Computed values

Ti6HfV2In3 (Cmmm)
functional: HSE06 hybrid DFT
lowest zone-centre optic mode frequency (negative when imaginary): -85.87 cm^-1

rubidium magnesium antimonide (RbMg4Sb3) (#123)
functional: HSE06 hybrid DFT
lowest zone-centre optic mode frequency (negative when imaginary): 36.79 cm^-1

zinc silver titanium sulfide (ZnAg2TiS4) (#82)
functional: MACE-MPA-0 (machine-learned potential)
lowest zone-centre optic mode frequency (negative when imaginary): 46.96 cm^-1

Ca-Mg-Zn-Al compound CaMgZn2Al (#119)
functional: PET-OMat-S (machine-learned potential)
lowest zone-centre optic mode frequency (negative when imaginary): 105.8 cm^-1

Mo8SiGe3 (P422)
functional: GGA-PBEsol
lowest zone-centre optic mode frequency (negative when imaginary): 103.3 cm^-1

TaNi3 (Pm-3m)
functional: SevenNet-l3i5 (machine-learned potential)
lowest zone-centre optic mode frequency (negative when imaginary): 127.1 cm^-1

scandium vanadium nitride (ScVN2) (#166), keeping the ScTiN2 lattice
functional: PET-MAD-S 1.6 (machine-learned potential)
lowest zone-centre optic mode frequency (negative when imaginary): 172.7 cm^-1

indium antimonide (In2Sb) (#194)
functional: HISS+SOC
lowest zone-centre optic mode frequency (negative when imaginary): -29.76 cm^-1

barium indium oxide (BaIn2O4) (#141)
functional: r2SCAN meta-GGA
lowest zone-centre optic mode frequency (negative when imaginary): 99.59 cm^-1
⟨ε∞⟩: 4.024
directionally averaged long-wavelength refractive index: 2.006
Δn (ne − no): 0.000

Nb-Zn-Ga compound Nb2ZnGa5 (#65), keeping the Hf2ZnGa5 lattice
functional: r2SCAN meta-GGA
lowest zone-centre optic mode frequency (negative when imaginary): 64.59 cm^-1

BaOsAsO6 (#149)
functional: r2SCAN meta-GGA
remark: not the ground state
lowest zone-centre optic mode frequency (negative when imaginary): 90.28 cm^-1

tin zinc oxide (Sn3ZnO4) (#38), (001) in-plane biaxial strain of -1%
functional: HSE06+D3
lowest zone-centre optic mode frequency (negative when imaginary): 77.24 cm^-1